{"formula": "In(NMe2)3 adsorbed on hydroxylated wurtzite ZnO(0001), with 5.6 bridging OH per nm²", "case": "molecular adsorbate, areal density 0.92 nm⁻²", "xc": "r2SCAN+rVV10", "remark": "the slab has an unscreened polarization field; a bond of the surface opens", "shortest bond length between an N atom of the adsorbate and an Zn atom of the surface [Å]": 2.06, "shortest bond length between an In atom of the adsorbate and an O atom of the surface [Å]": 2.06, "largest In-N bond length change, adsorbed minus free molecule [Å]": 0.134, "largest C-N bond length change, adsorbed minus free molecule [Å]": 0.026, "largest C-H bond length change, adsorbed minus free molecule [Å]": -0.010}